Within r2SCAN meta-GGA, a neutral Ag vacancy (site 3 of 7) in AuAg14Zn [Amm2] (32-atom cell) is found to have a mean outward NN displacement Δr around the defect of -0.032 angstrom and a maximum change in position of a host atom of 0.055 angstrom.

Within MACE-MPA-0 (machine-learned potential), B_i^{×} in orthorhombic Pt2Cr [Fmmm] (in the chromium-rich limit, using a cell of 36 atoms) is found to have an E_f of 0.58 eV.

tetragonal Fe2LuSi2(100) surface [I4/mmm] (5.8 Å thick layer) was studied in DFT (PBEsol), where its mean nearest-neighbour (NN) spacing equals 2.362 angstrom, its vertical distance between the film's topmost and bottommost nuclei equals 3.989 angstrom and its shortest interatomic distance d_min equals 2.187 angstrom.

The (010) facet of orthorhombic manganese tetraboride (MnB4) [Pnnm] (8.0 Å thick layer) was studied in PBEsol+DMFT, where its largest lasting magnetic moment of any d shell in the paramagnetic regime equals 0.452 μ_B, its largest instantaneous d-shell moment m_inst equals 1.942 μ_B and its mass enhancement m*/m equals 1.556.

Within DFT (PBEsol), a (10-11) film of Ti3In2 (about 8 Å thick ({411} on the underlying cubic axes), with Tl for the outermost In) is found to have a calculated bandgap energy of 0.00 eV.

Within r2SCAN meta-GGA, Fe_Sn in NiAs-type CuSn (1 of 16 replaced) is found to have a cell parameter a of 4.107 angstrom, a c-axis length of 5.008 angstrom, an average distance from the impurity site to the 6 nearest atoms of 2.635 angstrom and a per-atom volume change ΔV/V0 of -1.648 %.

Sn_Al in AlNb2C MAX phase (1 of 8 replaced) was studied in DFT (PBEsol), where its average DOS within approximately ±0.4 eV of the Fermi level equals 0.364 states/eV per atom.

Within CAM-B3LYP, Sb_Mg (next to 3 Se and 1 Te) in monoclinic Cd4Mg2Se3Te3 [Cm] (1 of 6 replaced) is found to have a calculated HOMO-LUMO gap of 3.284 eV, a cell spin magnetic moment of 1 μ_B and a highest spin moment of any atom of 0.428 μ_B.